{"formula": "Co3Cu2NiW2", "sg": "C2, No. 5", "xc": "LAK", "remark": "doubtful: it includes the strain energy of another functional's geometry", "energy of mixing from W2Co3Ni3 and W2Co3Cu3 in the R32 structure [meV/atom]": -8.175}